Within the RPA on formation and cohesion (on r2SCAN's orbitals), ZrTa2N4 [Cmcm] is found to have a RPA atomization energy per atom of 7.18 eV/atom.

TiGeSb [P4/nmm] was studied in the RPA on formation and cohesion (on r2SCAN's orbitals), where its RPA atomization energy per atom equals 4.19 eV/atom.

Within the RPA on formation and cohesion (on r2SCAN's orbitals), ordered Sc0.5In0.5N [Pna21] is found to have a RPA atomization energy per atom of 4.87 eV/atom.